Calculated properties

rhodium metal [Fm-3m], Ni solute atom at an Rh lattice site, coherent TB on (111), by r2SCAN meta-GGA -> magnetic moment of Ni at the site nearest the fault plane 0.80 μ_B, μ(Ni) far from the fault 0.84 μ_B